r²SCAN run on δ-Al3Ni2 in P-3m1, Cu substituting for Al (6-fold site), 1 in 18 finished: unit cell dimension a = 3.994 Å, lattice parameter c = 4.874 Å, average distance from the dopant site to its 6 nearest neighbors = 2.426 Å, relative change in volume per atom = -0.360 %
r²SCAN run on ordered Mg0.5Cd0.5S0.5Se0.5 in #156, aluminum on the magnesium site (AlMg) (next to 4 Se), 1 of 8 replaced finished: unit cell dimension a = 4.196 Å, lattice parameter c = 13.61 Å, average distance from the dopant site to its 4 nearest neighbors = 2.450 Å, relative change in volume per atom = 0.489 %
r²SCAN run on Ca2Ag4Zn3Al in #115 finished: unit cell dimension a = 4.166 Å, lattice parameter c = 11.64 Å
r²SCAN run on Zr2VCo3 in #166 finished: unit cell dimension a = 5.075 Å, lattice parameter c = 11.36 Å, ρ = 8.065 g/cm^3, mean nearest-neighbor separation = 2.518 Å, average distance from Co to its 12 nearest neighbors = 2.678 Å
r²SCAN run on Nb2WTiO8 in #65 finished: unit cell dimension a = 6.773 Å, cell parameter along the b axis = 6.877 Å, lattice parameter c = 5.835 Å, ρ = 6.665 g/cm^3, mean nearest-neighbor separation = 1.951 Å, minimum distance between any two atoms = 1.903 Å
r²SCAN run on Sr2In in #139 finished: unit cell dimension a = 4.103 Å, lattice parameter c = 14.56 Å
r²SCAN run on Ru6NiAl7 in #148, mercury on the aluminum site (HgAl) (next to 2 Ni and 6 Ru), 1 of 14 replaced finished: unit cell dimension a = 11.21 Å, lattice parameter c = 5.144 Å, average distance from the dopant site to its 8 nearest neighbors = 2.629 Å, relative change in volume per atom = 1.992 %
r²SCAN run on Zr2CuTe4 in #141 finished: unit cell dimension a = 8.279 Å, lattice parameter c = 11.72 Å